Simulation summary

Mg2Cd3S4Se (Imm2) by PET-OMAD-S (machine-learned potential) (remark: without LO-TO splitting) => highest zone-center phonon 366 cm⁻¹
ZnNi5Fe2 (I4/mmm) by HSE06 => calculated band gap 0.0 eV
PdIr2CoY2 (C2/m) by HSE06 (remark: not the ground state) => calculated band gap 0.0 eV
K2PbCl4 (potassium tetrachloroplumbate(II)) (C2/m) by HSE06 => shortest distance from Cl to its first shell of neighbours 2.840 Å, longest distance from Cl to its first shell of neighbours 3.309 Å
AlB2N2P (Imm2) by r2SCAN => density of states within about 0.2 eV of the Fermi level 0.117 states/eV per atom
V2HfN (Cmmm), on the lattice of HfTi2N by PBEsol+DMFT => largest lasting moment of a d shell in the paramagnet 0.503 μB, largest instantaneous moment of a d shell 1.943 μB, mass enhancement of the quasiparticles 1.513
SrTiO3 (STO) (P4mm) by rev-vdW-DF2 => electron effective mass 0.57 electron masses; vs measured: SrTiO3 (phase not stated): electron mass 5 m_e (1.4e+20 carriers per cm³, 0.3 to 4 K, density-of-states, all ellipsoids, n-type, electronic heat capacity)
Mg4KPAs2 (P4/mmm) by HSE06 => volume 25 Å³ per atom
GaNiO3 (P63/mmc) by SCAN (remark: doubtful: it includes the strain energy of another functional's geometry) => formation energy -1.5 eV per atom
Rb2SbSeCl5 (I4mm) by HSE06 => calculated smallest direct gap 1.181 eV
CoPdSe3 (R3c) by r2SCAN => density 7.225 g/cm³, mean distance to the nearest neighbour 2.412 Å, lattice constant a 6.253 Å, lattice constant c 16.38 Å, mean distance from the Se site to its 4 nearest neighbours 2.474 Å
FeTi2 (I4/mmm), +0.5% biaxial strain in the (110) plane by EAM (force field) (remark: doubtful: it relaxed to a cell whose proportions differ from the given one's by over 8%) => volume 15 Å³ per atom
Au9PdAg2 (C2/m) by EAM (force field) => shear modulus (Hill average) 32.20 GPa, Young's modulus (Hill average) 90.56 GPa, Poisson's ratio (Hill average) 0.406, longitudinal speed of sound in a polycrystal 3.422 km/s, transverse speed of sound in a polycrystal 1.361 km/s, elastic Debye temperature 179.7 K
HgV (R-3m) by vdW-DF-cx (remark: not the ground state) => density of states within about 0.2 eV of the Fermi level 1.129 states/eV per atom, mean Fermi velocity 2.775 10⁵ m/s, spin polarisation near the Fermi level 8.52 %, largest spin moment on one atom 0.554 μB
Sn2Fe3Ge (P6/mmm), spins up-up-down by r2SCAN+SOC (remark: doubtful) => magnetic moment 0.3 μB per atom
GaAl4NP4 (Imm2) by LDA => calculated smallest direct gap 0.604 eV
ScNbCN (P-6m2) by r2SCAN => volume 11 Å³ per atom
Rb4Te3Se (Pm), on the lattice of Cs4Te3Se by HSE06 => calculated band gap 1.6 eV
PtO (P42/m) by HSE06 (remark: doubtful) => calculated smallest direct gap 0.538 eV
Mo5Cr3 (Im-3m) by r2SCAN+rVV10 => formation energy 0.2 eV per atom
ordered Cs0.5Rb1.5PdH4 (P-4), at 4 GPa by LDA (remark: doubtful) => hole mass (harmonic mean over directions) 7.332 m_e
orthorhombic BaSi2 (Pnma), +1.2% biaxial strain in the (100) plane by PBEsol => hole mass (harmonic mean over directions) 0.465 m_e, energy relative to the unstrained cell 1.676 meV/atom, mean in-plane stress, positive in tension 0.803 GPa
AlK2F6 (P-3m1), at 15 GPa by r2SCAN => density of states within about 0.2 eV of the Fermi level 1.227 states/eV per atom, shear modulus (Hill average) 32.22 GPa, Young's modulus (Hill average) 88.28 GPa, elastic constant C11 160.8 GPa, elastic constant C12 93.05 GPa, elastic constant C13 91.28 GPa
Bi2Ru (Pnnm) by SCAN => density of states within about 0.2 eV of the Fermi level 0.142 states/eV per atom, energy relative to the C2/m structure -60.20 meV/atom